Q: What does r²SCAN+SOC give for SnGe (Imm2) (remark: doubtful: it includes the strain energy of another functional's geometry)?
A: The formation energy per atom is 0.0 eV per atom.

Task: estimate the r²SCAN+D3(BJ)+SOC result for Cu2NbAs2 (P-3m1).
Answer: average DOS within approximately ±0.2 eV of the Fermi level 0.608 states/eV per atom

Task: estimate the mTASK result for In4GaSb5 (I-4, #82).
Answer: direction-averaged hole mass m_h (harmonic mean) 0.045 m_0

Q: What does TASK give for RbNaSe (P4/nmm, #129)?
A: The calculated minimum direct energy gap is 4.660 eV.

Task: estimate the MACE-MPA-0 (machine-learned potential) result for In2Al3GaAs4Sb2 (Cm).
Answer: compression modulus 54 GPa

Task: estimate the EAM (force field) result for WPt2Cu (Pmmm, #47) (remark: without LO-TO splitting).
Answer: highest phonon wavenumber at q = 0 (without LO–TO splitting) 192 cm^-1

Q: What does r2SCAN meta-GGA give for Sr2LaAl9 (R-3m, #166) (fixed Ca2LaAl9 cell)?
A: The calculated energy band gap is 0.0 eV.

Task: estimate the GGA-PBEsol result for Mg2Cd2Zn2SO5 (C2, #5).
Answer: compression modulus 107 GPa

Q: What does PBEsol+DMFT give for Rh2Co3Ni (C2/m)?
A: The largest long-lived d-shell local moment in the paramagnetic state is 0.991 Bohr magnetons, the maximum instantaneous local moment of a d shell is 1.712 Bohr magnetons and the effective mass enhancement is 2.233.

Task: estimate the SevenNet-0 (machine-learned potential) result for Ta2VPd9 (P-3m1).
Answer: speed of sound (shear waves, polycrystal) 1.990 km s⁻¹ and Debye temperature from elastic constants 268.7 K

Task: estimate the HISS result for Ni2TaAl3 (Cmmm, #65).
Answer: average volume per atom 13 Å3/atom

Task: estimate the DFT-LDA result for Y2Se2S (P-1, #2).
Answer: average electron effective mass 0.39 m_0

Task: estimate the r2SCAN meta-GGA result for MgSnP2 (I-42d) (+1.2% uniaxial strain along [110]) (remark: without LO-TO splitting).
Answer: highest phonon wavenumber at q = 0 (without LO–TO splitting) 361 cm^-1

Task: estimate the GGA-PBEsol result for Lu2Ni2GeSi (P-6m2).
Answer: formation energy per atom -0.8 eV per atom

Q: What does GGA-PBEsol give for NaLiSrBr4 (Cm) (at 2 GPa)?
A: The calculated energy band gap is 4.3 eV.

Q: What does TM give for Fe2CuAl3 (P4/mmm, #123) (ε_[110] = -0.75%, uniaxial)?
A: The average DOS within approximately ±0.2 eV of the Fermi level is 0.763 states/eV per atom, the spin polarization around the Fermi energy is -16.21 % and the maximum spin magnetic moment on a single atom is 0.094 Bohr magnetons.

Task: estimate the HSE06 hybrid DFT result for antifluorite Na2S.
Answer: calculated energy band gap 3.6 eV

Task: estimate the r²SCAN+SOC result for Ti6IrSb (Pm-3, #200).
Answer: formation energy per atom -0.5 eV per atom

Q: What does PET-OMat-S (machine-learned potential) give for In3AlP3As (Pmm2, #25)?
A: The average volume per atom is 26 Å3/atom.

Q: What does GGA-PBEsol give for Eu4SSe2Te (Cmmm, #65)?
A: The formation energy per atom is -2.0 eV per atom.

Q: What does GW (G₀W₀@HSE06) give for Rb2SeBr4I2 (C2/m, #12)?
A: The calculated minimum direct energy gap is 3.198 eV.

Task: estimate the r2SCAN meta-GGA result for CaGe (Cmcm, #63).
Answer: wavenumber of the lowest-lying optical phonon at the Brillouin zone centre (negative if imaginary) 90.47 cm^-1

Task: estimate the r²SCAN+SOC result for Be2CuAlTe4 (I-42m, #121).
Answer: average volume per atom 25 Å3/atom

Task: estimate the PET-OMat-S (machine-learned potential) result for Cd4SSe3 (Pm, #6) (remark: without LO-TO splitting).
Answer: highest phonon wavenumber at q = 0 (without LO–TO splitting) 246 cm^-1

Q: What does HSE06 hybrid DFT give for MgCu4Zn (F-43m, #216)?
A: The calculated energy band gap is 0.0 eV.

Q: What does GGA-PBEsol give for zinc-blende CdS (F-43m, #216) (ε_[110] = +2%, uniaxial)?
A: The strain energy is 1.504 meV per atom and the uniaxial stress (tension positive) is 0.982 GPa.

Q: What does vdW-DF-cx give for Mn3Ge (Fm-3m, #225) (remark: doubtful: it includes the strain energy of another functional's geometry)?
A: The formation energy per atom is 0.2 eV per atom.

Task: estimate the GGA-PBEsol result for ZnCd3Al4As4O4 (P1, #1).
Answer: compression modulus 77 GPa

Q: What does WC give for HfGaS (P4/nmm, #129)?
A: The average DOS within approximately ±0.2 eV of the Fermi level is 0.384 states/eV per atom.

Task: estimate the GGA-PBEsol result for AlPS3Se (P1, #1).
Answer: calculated energy band gap 1.7 eV

Q: What does GGA-PBEsol give for PtSO4 (I-4, #82)?
A: The G_H is 45.59 GPa, the E_VRH is 110.7 GPa, the C11 is 270.6 GPa, the C12 is -49.95 GPa and the C13 is 35.78 GPa.

Q: What does MACE-MPA-0 (machine-learned potential) give for Ba2Rh2Si5Ge (Amm2, #38)?
A: The average volume per atom is 20 Å3/atom.